Computed values

According to WC, silver on the bismuth site in Bi2Ge3O9 (P63/m, No. 176) (1 in 4) has a net spin magnetisation per cell of 1.999 μB and a largest local spin magnetic moment μ_spin of 0.610 μB.
At the HSE12 level, a neutral sodium interstitial in NaGdS2 (sodium gadolinium sulfide) (R-3m, No. 166) (28-atom cell) shows a net spin magnetisation per cell of 50 μB and a largest local spin magnetic moment μ_spin of 6.931 μB.
At the r²SCAN+rVV10 level, Ga substituting for Fe in Ba3FeO4 (R-3c) (1 in 4) (remark: doubtful) shows a net spin magnetisation per cell of 13 μB.
At the r²SCAN level, zinc on the silicon site in orthorhombic beryllium silicon nitride (Pna21, No. 33) (1 in 8) shows a net spin magnetisation per cell of 2 μB and a largest local spin magnetic moment μ_spin of 0.370 μB.